Computed values

In2Al2P3As (P3m1), (11-20) surface, 10.1 Å film | r2SCAN | calculated smallest valence-to-conduction band gap at the same k-point 2.019 eV
BaAu2SiSe4 (I222), (001) surface, 8.2 Å film | HSE06 | calculated smallest valence-to-conduction band gap at the same k-point 2.553 eV
Hg$_{3}$Se$_{2}$Te (#9), (010) facet, 6.7 Å slab | HSE06 | calculated smallest valence-to-conduction band gap at the same k-point 1.433 eV
ScGeBiTe$_{4}$ (#160), free-standing 2D crystal, 1 monolayer | HSE06 | calculated smallest valence-to-conduction band gap at the same k-point 1.292 eV
BaCaAu$_{2}$As$_{2}$ (#164), (11$\bar{2}$0) facet, 8.9 Å slab | HSEsol+SOC | calculated smallest valence-to-conduction band gap at the same k-point 0.253 eV
ordered PbS$_{0.6}$Se$_{0.4}$ (#139), (110) facet, 12.0 Å slab | r²SCAN+rVV10 | calculated smallest valence-to-conduction band gap at the same k-point 1.486 eV
Y$_{2}$ScGaN$_{4}$ (#12) | HISS+SOC | calculated smallest valence-to-conduction band gap at the same k-point 2.950 eV
SrMg$_{2}$P$_{2}$ (#164), (11$\bar{2}$0) facet, 12.8 Å slab | HSE12s | calculated smallest valence-to-conduction band gap at the same k-point 2.292 eV